Simulation summary

- GaN (gallium nitride), Zn<sub>Ga</sub>–V<sub>Ga</sub> center, net spin 2 μB at charge 0 and 3 μB at charge -1, in a metastable form at charge 0: r2SCAN (remark: the same atoms are lower as another defect; may be a broken-symmetry spin state; the spin is unsure; such values missed their lab check) PL band width W(0 K) for electron capture by the 0 state 0.32 eV
- HfO<sub>2</sub> on Si(001) with an interfacial SiO<sub>2</sub> layer, Si atom (bonded to 2 O at 1.59 to 1.60 Å, 1 H at 1.65 Å and 1 Si at 2.30 Å; bonded to the added H; 0.2 Å into the Si from the Si/SiO2 interface at the channel's upper face) at interstitial H (charge +1; 0.9 Å into the Si from the Si/SiO2 interface at the channel's upper face) in a stack: HSE06 ΔSCF (remark: atoms' shifts narrowly missed their lab check; one small model of the interface; the frozen core made Si's shifts 12% too large in test molecules) defect-induced shift in the Si 2p binding energy of the same atom 1.12 eV
- bulk CuCl (space group F-43m), etch reaction CuCl(s) + SMe2(g) → CuCl(SMe2)(g): ωB97M-V//r2SCAN+rVV10 (remark: only r2SCAN+rVV10 has a lab check's verdict) overall reaction energy per atom removed 0.62 eV
- CH<sub>3</sub>C(CH<sub>2</sub>)CH<sub>3</sub> on Si-terminated Mo<sub>3</sub>Si(110) with 14.8 preadsorbed Si atoms per nm², 1.35 nm² cell: RPBE//rev-vdW-DF2 (remark: the same calculation in rev-vdW-DF2 missed its lab check on clean surfaces; the surface itself rearranges; the layer rearranges into a higher form than its reference, and a lower one may exist; an adsorbed state may be short-lived; the layer has a lower arrangement that the search missed; it binds differently on the clean surface) change in adsorption energy relative to the clean surface (positive = weaker binding) -0.71 eV
- bare Co(0001) surface, reaction F* + SiMe3* → SiMe3F (ligand's removal by a reducing agent's fragment; following SiMe3F → SiMe3* + F*; the grafted Si is bonded to three Co of the surface), 0.84 nm² cell: r2SCAN+rVV10 (remark: not checked against measurements; a lower path may exist) activation barrier 0.99 eV
- the gas-phase reaction CH2CHNCCH2 → CH2CNH + C2H2: r2SCAN+rVV10//PBE0-D3(BJ) (remark: not checked against measurements) reaction enthalpy at 298 K 162.0 kJ/mol
- gas-phase dissociation NbF4(NEtMe)⁺ → NbF4⁺ + NEtMe: ωB97M-V//ωB97X-D3(BJ) (remark: not checked against measurements; the ion is at best metastable) reaction energy for dissociation at 0 K 2.50 eV
- amorphous In-Zn-O with In:Zn = 2:1, In atom (bonded to 6 O; 3.11 Å from the defect) at interstitial H (charge -1; as H on metal; nearest metals In at 1.9 Å, In at 1.9 Å, In at 2.5 Å, In at 3.1 Å and In at 3.4 Å): LAK on r2SCAN geometries (remark: such values missed their lab check, which had only other elements; a learned potential made the glass; the structure isn't a minimum in HSE06; usually not the lowest form at this charge; includes a lasting rearrangement of the glass) ¹¹⁵In nuclear quadrupole coupling constant (C_Q) 191 MHz